First-principles data

YSc4N5 [I4/m], (001) surface, 6.8 Å film by DFT-LDA => ionization energy 3.77 eV
breithauptite (NiSb) [P6$_{3}$/mmc, no. 194] by GGA-PBEsol => N(E) within ~0.4 eV of E$_{F}$ 0.521 states/eV per atom
rhombohedral CdPSe$_{3}$ [R$\bar{3}$, no. 148] by HSE => calculated widest gap in the density of states around E$_{F}$ 2.166 eV, calculated HOMO-LUMO gap 2.166 eV [measured: band gap 2.28 eV (rhombohedral)]
hexagonal TaMoSe$_{2}$Te$_{2}$ [P$\bar{6}$m2, no. 187], neutral molybdenum-on-tantalum antisite (MoTa), 24-atom cell by rev-vdW-DF2 => mean outward displacement of first-shell atoms from the defect site -0.056 Å, greatest distance moved by any host atom 0.135 Å
cubic ordered Cs$_{0.75}$K$_{0.25}$Br [Im$\bar{3}$m, no. 229] by SevenNet-l3i5 (machine-learned potential) (remark: doubtful: the cell and its end members may not have kept one structure) => E$_{mix}$ (ref. KBr and CsBr, both Pm$\bar{3}$m) 14.19 meV atom⁻¹
PtNiAl$_{3}$, (11$\bar{2}$0) surface slab, about 8 Å thick, with Ge for the outermost Al by r²SCAN => work function Φ 4.79 eV
TaRuSb [F-43m], W substituting for Ta, 1 in 8 by GGA-PBE (remark: doubtful: the moment doesn't fit the electron count, so bands are partly filled on this k-mesh) => M$_{tot}$ per cell 0.778 Bohr magnetons, maximum site-projected spin moment 0.315 Bohr magnetons
monoclinic In$_{2}$Ga$_{2}$Al$_{2}$Sb$_{5}$As [Pm, no. 6] by r²SCAN => E$_{mix}$ (ref. InGaAlAs$_{3}$ and InGaAlSb$_{3}$, both Pm) 22.49 meV atom⁻¹